Calculated properties

Formula & System & Theory & Density of states within about 0.2 eV of the Fermi energy [states/eV per atom] \\
\hline
AlB2-type scandium diboride(11-20) & film thickness 6.3 Å & LDA & 0.624 \\